compound; symmetry; case; method; result
VCo5Ga6; Immm, No. 71; +3% (010) biaxial strain; PBEsol; "maximum first-shell V–neighbour separation r_max 2.903 Å; ε⊥ (normal to the (010) plane) -3.739 %"
vanadium monotelluride; Cmcm, No. 63; +2.4% uniaxial deformation along [100]; PBEsol; "maximum first-shell V–neighbour separation r_max 2.798 Å; mean strain normal to the load axis -0.868 %"